* K2NaSb (P63mc): r2SCAN meta-GGA (remark: doubtful: the cell and its end members may not have kept one structure) energy of mixing from Na3Sb and K3Sb in the P63/mmc structure 47.16 meV/atom